Calculated properties

Crystal	Space group	Method	Bulk modulus K [GPa]
BeNPr	Cmcm, #63	r2SCAN	109
CaRh5Sc2Ti2	P4/mmm, #123	r2SCAN	138
Sn4Ti6Zr	P6_3/mmc, #194	r2SCAN+rVV10	108
CaP18Sb18Sc35	P3m1, #156	r2SCAN	84
Sc3Se	Cmcm, #63	r2SCAN+rVV10	75
S5SbSe	P1, #1	r2SCAN+rVV10	9
NiPd2	I4/mmm	r2SCAN	188
Mo3Ta4W2	P-3m1, #164	r2SCAN	252
Ba2V2O5	P4/mmm	r2SCAN	127
Fe3Zr	P6_3/mmc, #194	r2SCAN	148
O48Sc7TcW12	P1, #1	r2SCAN	37
MgCdZn2S4	Pc	r2SCAN+rVV10	71